Computed values

According to r2SCAN meta-GGA, Hf2S in P63/mmc has a volume of 19.3 Å³/atom.
According to DFT-LDA, trigonal Mg<sub>2</sub>STe in P3m1, trigonal (pressurized to 2 GPa) has a volume of 26.1 Å³/atom.
At the MACE-MPA-0+D3(BJ) (machine-learned potential) level, orthorhombic InGaS<sub>3</sub> in Cmc2<sub>1</sub>, orthorhombic shows a volume of 22.0 Å³/atom.
At the SCAN+rVV10 level, orthorhombic SrCaPt<sub>2</sub>Cd in Imm2, orthorhombic shows a volume of 23.0 Å³/atom.